Ta2O5 (tantalum(V) oxide) [Cmmm]
functional: mBJ
calculated largest eigenvalue gap in the neighborhood of the Fermi level: 3.573 eV
calculated energy separation between the highest filled and lowest empty states: 3.573 eV
expt.: Ta2O5 (phase not stated): band gap = 4.0 eV

1T-tantalum(IV) sulfide, Sb-on-Ta substitution, 1 out of 9
functional: r²SCAN+D3(BJ)
a-axis lattice constant: 3.422 Å
c: 5.873 Å
mean dopant–neighbour distance over the 6 closest atoms: 2.525 Å
change in average atomic volume: 2.684 %

Ta2GaC MAX phase [P63/mmc], Mo substituting for Ta, 1 in 16
functional: vdW-DF3-opt1
remark: doubtful: it includes the strain energy of another functional's geometry
substitution energy: 0.80 eV

K2SrThSe4 [P2/m], Cl-on-Se substitution (next to 3 K, 2 Sr and 1 Th), 1 out of 16
functional: DFT (PBEsol)
remark: doubtful: the moment doesn't fit the electron count, so bands are partly filled on this k-mesh
total spin moment per cell: 0.669 μ_B
highest spin moment of any atom: 0.058 μ_B